Simulation summary

| Crystal | Space group | System | Method | Remark | Arrhenius activation energy at 300 °C of the net-transport (not tracer) diffusivity of Li [eV] | Log10 of the net-transport (not tracer) diffusivity of Li in cm²/s at 100 °C | Log10 of the net-transport (not tracer) diffusivity of Li in cm²/s at 300 °C | Log10 of the net-transport (not tracer) diffusivity of Li in cm²/s at 400 °C | Prefactor of the net-transport (not tracer) diffusivity of Li [cm²/s] | Activation volume of the net-transport (not tracer) diffusivity of Li [atomic volumes] |
|---|---|---|---|---|---|---|---|---|---|---|
| Al3Li | No. 221 | stoichiometric compound | r²SCAN + transition-state theory with r²SCAN vibrations | this method missed its lab check on diffusion in compounds; a lower path may exist | 1.93 | -26.1 | -17.1 | -14.5 | 0.8 | 1.02 |